Calculations on AgBTe2 [I-42d] with PBEsol yield an incompressibility of 68 GPa.